DFT (r2SCAN) predicts that AgVSe2 (space group No. 57) has an average net Bader charge per Ag atom of 0.25 e, an average net Bader charge per V atom of 1.33 e and an average net Bader charge per Se atom of -0.79 e. DFT (r2SCAN) predicts that Gd2SnS5 (space group No. 55) has an average net Bader charge per Gd atom of 1.94 e, an average net Bader charge per Sn atom of 1.70 e and an average net Bader charge per S atom of -1.12 e. DFT (r2SCAN) gives Sc8IrSn2 (space group No. 12) an average net Bader charge per Sc atom of 1.08 e, an average net Bader charge per Ir atom of -3.63 e and an average net Bader charge per Sn atom of -2.49 e. r2SCAN+rVV10 predicts that In3Te4 (space group No. 12) has an average net Bader charge per In atom of 0.83 e and an average net Bader charge per Te atom of -0.62 e.